Computed values

Formula & Symmetry & System & Method & Remark & Result \\
\hline
Pt$_9$Y$_2$Sb & P4/mmm, #123 & Bi substituting for Sb, substituted fraction x = 1/4 & GGA-PBEsol & - & density of states within about 0.4 eV of the Fermi level 0.502 states/eV per atom \\
Nb$_5$ScHf$_2$C$_8$ & P1, #1 & near pair & r²SCAN & - & shortest distance between the two Sc atoms 3.190 Å \\
TaNb5Ru6 & Immm & (010) surface, 10.3 Å film & BEEF-vdW & - & density of states within about 0.2 eV of the Fermi level 0.727 states/eV per atom \\
Ge$_5$Si & P-62m, #189 & (10-10)-oriented surface, H-terminated 11.9 Å slab & r²SCAN & - & calculated smallest direct gap 1.472 eV \\
Nb$_2$HfSi$_2$ & P4/mbm, #127 & (100)-oriented surface, d$_{slab}$ = 13.6 Å & MS0 & - & density of states within about 0.2 eV of the Fermi level 0.585 states/eV per atom \\
Au3In5Sb & Imm2 & - & r2SCAN+D3(BJ) & doubtful: it includes the strain energy of another functional's geometry & formation energy -0.24 eV per atom \\
ScZrN2 & P4/mmm & Mo substituting for Sc, 1 in 8 & r2SCAN+SOC & - & substitution energy 3.77 eV \\
HfZrGe2 & Pmc21 & (110) surface, 9.4 Å film & HISS & doubtful: it includes the strain energy of another functional's geometry & surface energy 1.93 J/m² \\
Pt$_7$Ir & Fm-3m, #225 & neutral Pt-on-Ir antisite defect, simulation box of 32 atoms & GGA-PBEsol & - & density of states within about 0.4 eV of the Fermi level 1.465 states/eV per atom \\
PtBa$_2$Si & Amm2, #38 & - & r2SCAN+SOC & - & density of states within about 0.4 eV of the Fermi level 0.576 states/eV per atom \\
Pd$_{13}$Rh$_2$ & P-1, #2 & - & HISS & - & magnetic moment 0.59 μB per atom \\
PtLaGe$_2$ & Cmcm, #63 & (001)-oriented surface, d$_{slab}$ = 4.4 Å & PET-OMAD-S (machine-learned potential) & - & surface energy 0.96 J/m² \\